Calculated properties

crystal  space group  case  functional  result
Y6P5As  C2/m, No. 12  -  SCAN+rVV10  mean density of states in a window of roughly ±0.4 eV centred on EF 0.077 states/eV per atom
CrZrTaC3  Imm2, No. 44  -  vdW-DF2  mean density of states in a window of roughly ±0.4 eV centred on EF 0.399 states/eV per atom; spin polarisation near the Fermi level 36.89 %; largest on-site spin moment 2.043 μ_B
Ti4PdZn  P4/mmm, No. 123  -  r²SCAN  mean density of states in a window of roughly ±0.4 eV centred on EF 0.680 states/eV per atom; modulus of rigidity (Hill average) 58.42 GPa; Hill Young's modulus EH 153.1 GPa; elastic constant C11 208.6 GPa; elastic constant C12 88.39 GPa; elastic constant C13 120.0 GPa
Hf6PtSn  Pm-3, No. 200  Cu_Pt defect, site fraction 1/4  r2SCAN+SOC  mean density of states in a window of roughly ±0.4 eV centred on EF 0.855 states/eV per atom
NbW6Mo  P4/mmm, No. 123  Mo_Nb[0] defect, calculated in a cell of 32 atoms  N12  mean density of states in a window of roughly ±0.4 eV centred on EF 0.456 states/eV per atom
CaMnAsH  P4/nmm  -  r²SCAN  mean density of states in a window of roughly ±0.4 eV centred on EF 0.370 states/eV per atom; spin polarisation near the Fermi level -18.78 %; largest on-site spin moment 4.140 μ_B
Ti2TaSi4Ge2  C2, No. 5  -  r2SCAN+D3(BJ)  mean density of states in a window of roughly ±0.4 eV centred on EF 0.293 states/eV per atom; energy relative to the composition-weighted average of Ti2TaGe6 and Ti2TaSi6 in their C222 forms 17.16 meV/atom
LiBa3Ta2O9  P-3m1, No. 164  V_Ba[0] defect (site 1 of 2), calculated in a cell of 30 atoms  r²SCAN  mean density of states in a window of roughly ±0.4 eV centred on EF 0.776 states/eV per atom
Ti6IrPd  Pm-3, No. 200  Pd_Ti[0] defect, calculated in a cell of 32 atoms  r2SCAN+SOC  mean density of states in a window of roughly ±0.4 eV centred on EF 1.174 states/eV per atom
Mg4AlSn  P4/mmm, No. 123  H_i[0] defect, calculated in a cell of 24 atoms  r²SCAN  mean density of states in a window of roughly ±0.4 eV centred on EF 0.280 states/eV per atom
Ag4GeSb3Te8  R-3m, No. 166  V_Ag[0] defect (site 1 of 2), calculated in a cell of 32 atoms  r2SCAN-L  mean density of states in a window of roughly ±0.4 eV centred on EF 0.347 states/eV per atom
Zr2MoGe2  P4/mbm  -  HISS  mean density of states in a window of roughly ±0.4 eV centred on EF 0.241 states/eV per atom
VB3  C2/m  neutral V vacancy, 24-atom cell  LDA  mean density of states in a window of roughly ±0.4 eV centred on EF 0.238 states/eV per atom
MgGa  P-1, No. 2  Sn_Ga defect, site fraction 1/16  GGA-PBEsol  mean density of states in a window of roughly ±0.4 eV centred on EF 0.310 states/eV per atom
Mg6Y2Zr  P6/mmm, No. 191  V_Mg[0] defect, calculated in a cell of 27 atoms  HSE06  mean density of states in a window of roughly ±0.4 eV centred on EF 0.706 states/eV per atom
YRhAu2  P4/mmm, No. 123  Ar_i[0] defect, calculated in a cell of 32 atoms  HSE06  mean density of states in a window of roughly ±0.4 eV centred on EF 0.264 states/eV per atom
ordered BaMg2Sn1.5Ge0.5  C222, No. 21  Ag_Mg defect (site 3 of 3), site fraction 1/12  vdW-DF2  mean density of states in a window of roughly ±0.4 eV centred on EF 0.344 states/eV per atom
Ti6GaSn2  P31m  neutral Sn-on-Ti antisite (11-fold site), 27-atom cell  GGA-PBEsol  mean density of states in a window of roughly ±0.4 eV centred on EF 0.917 states/eV per atom
Fe5AgPt3Ni  Pmm2, No. 25  -  GGA-PBEsol  mean density of states in a window of roughly ±0.4 eV centred on EF 0.773 states/eV per atom; spin polarisation near the Fermi level -43.64 %; largest on-site spin moment 2.860 μ_B
Pt3Cu4  R3, No. 146  -  r2SCAN+rVV10  mean density of states in a window of roughly ±0.4 eV centred on EF 0.648 states/eV per atom
CaCd2  P63/mmc, No. 194  -  HSE06  mean density of states in a window of roughly ±0.4 eV centred on EF 0.384 states/eV per atom
BaPd4SnP2  P4/mmm, No. 123  -  HSE03  mean density of states in a window of roughly ±0.4 eV centred on EF 0.475 states/eV per atom
TaMoS2Se2  P3m1, No. 156  Sb_Se defect (site 1 of 4), site fraction 1/12  vdW-DF-cx  mean density of states in a window of roughly ±0.4 eV centred on EF 0.516 states/eV per atom
Zr5TaGe4  P4/m, No. 83  -  r²SCAN  mean density of states in a window of roughly ±0.4 eV centred on EF 0.597 states/eV per atom